{"formula": "nitrogen interstitial impurity at the (110) twin interface in MnP-type NiSi", "case": "1 solute atom per 0.68 nm²", "xc": "RPBE", "remark": "not checked against measurements", "ground-state-site segregation energy from an interstitial site in bulk NiSi (negative if energetically favourable) [eV]": -0.56}